r2SCAN+rVV10 gives one Mo atom on free-standing monolayer 1H-MoS2 with Nb in place of one Mo (at the transition state for passing through) a shortest Mo-Nb distance of 3.13 Å and a deformation energy of the sheet of 7.33 eV.